1. Rh7Au (space group Fm-3m, cubic): BLYP formation energy 0.1 eV per atom
2. BaClI (space group C2/m, monoclinic): r2SCAN+rVV10 hole mass (harmonic mean over directions) 1.668 m_e
3. LiSc2RuO6 (space group C2/m, monoclinic): GGA-PBEsol volume 11 Å³ per atom
4. TiWCo9Cu (space group R3m, rhombohedral): r²SCAN (remark: doubtful) magnetic moment 0.9 μB per atom
5. CsH3Cu2S2O10 (space group C2/m): SevenNet-0 (machine-learned potential) bulk modulus 20 GPa
6. FePt6Ni (space group P4/mmm, tetragonal), ε_biax = -2% in the (001) plane: WC (remark: doubtful) spin polarisation near the Fermi level -20.45 %
7. Ca2Au4Zn3Ga (space group P-4m2, tetragonal): vdW-DF-C09 (remark: doubtful) density of states within about 0.2 eV of the Fermi level 0.421 states/eV per atom
8. MoPt12 (space group Im-3, cubic): LDA (remark: doubtful: it includes the strain energy of another functional's geometry) formation energy 0.0 eV per atom